First-principles data

glassy (Al2O3)0.258(B2O3)0.258(SiO2)0.485 was studied in r²SCAN+rVV10 (remark: a learned potential made the glass), where its density equals 2.303 g cm⁻³, its Young's modulus of elasticity equals 62.5 GPa, its mean cation coordination number equals 3.77, its average bond length equals 1.619 Å and its ΔEf equals -2.86 eV atom⁻¹.
glassy B0.61Si0.39O1.43N0.18 was studied in r²SCAN+rVV10 (remark: a learned potential made the glass), where its density equals 2.067 g cm⁻³, its Young's modulus of elasticity equals 44.8 GPa, its mean cation coordination number equals 3.35, its average bond length equals 1.497 Å and its ΔEf equals -2.47 eV atom⁻¹.